Calculated properties

Task: estimate the r2SCAN+rVV10 result for a ferroelectric Pca2_1 Hf0.5Zr0.5O2(111) film sandwiched between Ru(0001) electrodes under short-circuit conditions (6 cation planes thick, ordered alloy, hcp Ru strained to fit the film, abrupt single-domain model, polarization counted from cubic fluorite, with W in place of the metal of the electrode's first plane at its top interface, polarized toward the top interface, at the interface that the polarization points away from) (remark: not checked against measurements; the film became distorted at an interface).
Answer: area-normalised count of contacts from film hafnium to electrode ruthenium 15.5 per nm², length of the shortest contact between hafnium in the film and ruthenium in the electrode 2.98 Å and ⟨d⟩ of Hf(film)–Ru(electrode) contacts 3.41 Å